DFT results

antipolar orthorhombic Hf0.5Zr0.5O2 (Pbca) with 6.25 cat.% Al, 6.25 cat.% Gd and charge-compensating oxygen vacancies (3.12% of O sites) (zero external stress, random alloy modelled by one Hf14Zr14Al2Gd2O62 SQS) was studied in HSE06 on r²SCAN+rVV10 geometries (remark: not checked against measurements; 4f levels left out), where its computed electronic band gap (counting any defect levels) equals 5.47 eV.
Within DFT-HSE06, wurtzite AlN with As on 2.08% of the anion sites (stress-free, Al48N47As cell) (remark: this method missed its lab check) is found to have a computed electronic band gap (counting any defect levels) of 4.37 eV.
Sr and Ge co-doped wurtzite AlN (8.33% and 8.33% of cation sites, respectively) (zero external stress, random alloy modelled by one Al40Sr4Ge4N48 SQS) was studied in HSE06 on r²SCAN+rVV10 geometries (remark: this method missed its lab check), where its computed electronic band gap (counting any defect levels) equals 3.59 eV.
antipolar orthorhombic (Pbca) ZrO2 with N on 1.56% of the anion sites and F on 1.56% of the anion sites (supercell of Zr32O62NF, σ_ij = 0 for all components) was studied in HSE06 on r²SCAN+rVV10 geometries (remark: not checked against measurements), where its computed electronic band gap (counting any defect levels) equals 4.92 eV.
a parallel bilayer of MgBr2 on GaSe in AbbA CaB stacking (sites lettered from the bottom, anions in capitals, strained to a common lattice) was studied in DFT (LDA) (remark: not checked against measurements), where its computed electronic band gap equals 2.00 eV.
Within HSE06 on r²SCAN+rVV10 geometries, a bilayer of H-MoSTe (S-Mo-Te from the bottom) in AbA BaB stacking (stacking listed bottom to top, anions in uppercase) (remark: not checked against measurements; rough, as the gap is nearly or fully closed) is found to have a computed electronic band gap of 0.08 eV.
Within DFT-PBEsol, the NbOI2-type TiOCl2 monolayer (relaxed from a polar initial structure) (remark: not checked against measurements) is found to have a computed electronic band gap of 1.98 eV.
Within DFT-HSE06, monoclinic (P21/c) ZrO2 with Al on 12.5% of the cation sites and compensating vacancies on 3.12% of the O sites, with the dopants clustered on neighbouring sites (stress-free, Zr28Al4O62 cell) (remark: not checked against measurements) is found to have a computed electronic band gap (counting any defect levels) of 5.24 eV.
Within DFT-r2SCAN, cubic rocksalt (B1) GaN with magnesium and germanium substituting 16.7% and 16.7% of the cations, respectively (zero external stress, random alloy modelled by one Ga32Mg8Ge8N48 SQS) (remark: the same calculation in HSE06 missed its lab check) is found to have a computed electronic band gap (counting any defect levels) of 1.39 eV.
a 5-layer stack of H-MoTe2 in AbA BcB CaC BcB AbA stacking (sites lettered from the bottom, anions in capitals) was studied in HSE06 on r²SCAN+rVV10 geometries (remark: not checked against measurements), where its computed electronic band gap equals 1.33 eV.
Nb-doped KTaO3 perovskite (6 Nb replacing Ta per 8 f.u.) (one SQS realization, zero-stress geometry, s.g. Cm) was studied in HSE06 on r²SCAN+rVV10 geometries (remark: not checked against measurements; one mode may be slightly unstable), where its computed electronic band gap equals 3.47 eV.
Within HSE06 on r²SCAN+rVV10 geometries, wurtzite AlN with Ca on 25% of the cation sites and Sn on 25% of the cation sites (stress-free, one quasi-random Al24Ca12Sn12N48 cell, lowest unconstrained path found for polarization reversal in 48 formula units) is found to have a computed electronic band gap (at the transition state) of 1.79 eV.
Within HSE06 on r²SCAN+rVV10 geometries, tetragonal (P42/nmc) ZrO2 with Ga on 6.25% of the cation sites and V on 6.25% of the cation sites (stress-free, one quasi-random Zr28Ga2V2O64 cell) (remark: not checked against measurements; the tetragonal cell is distorted, and is tetragonal only on average) is found to have a computed electronic band gap (counting any defect levels) of 4.05 eV.
an α-In2Se3-type monolayer of GaInSSe2 (Se-Ga-S-In-Se from the bottom) (the polar form is the one with its fourfold metal below, in the reversed form with its fourfold metal above, on the polar form's lattice) was studied in DFT (LDA) (remark: not checked against measurements), where its computed electronic band gap equals 1.39 eV.
(Sr, Nb)-codoped t-Hf0.5Zr0.5O2 (P42/nmc) with dopants on 6.25% and 12.5% of cation sites, respectively (zero external stress, random alloy modelled by one Hf13Zr13Nb4Sr2O64 SQS) was studied in DFT-HSE06 (remark: not checked against measurements; the tetragonal cell is distorted, and is tetragonal only on average), where its computed electronic band gap (counting any defect levels) equals 4.95 eV.
Within HSE06 on r²SCAN+rVV10 geometries, zinc blende GaN with Cr on 8.33% of the cation sites (stress-free, one quasi-random Ga44Cr4N48 cell) (remark: this method missed its lab check) is found to have a computed electronic band gap (counting any defect levels) of 1.46 eV.